CoIr3 (P-6m2), (11-20) face, slab thickness = 8.1 Å; r²SCAN; calculated band gap: 0.0 eV
Y2C (Fd-3m), (001) surface, 10.2 Å film; r²SCAN; calculated band gap: 0.0 eV [measured: bulk Y2C (R-3m): band gap = 0 eV (metallic, no gap)]